First-principles data

## monoclinic W2Mo7Pt3 [Pm], neutral Pt_Mo center (site 1 of 4), 24-atom cell
GGA-PBEsol results
mean outward shift of the defect site's first shell of neighbours: -0.002 Å
largest shift of a host atom: 0.068 Å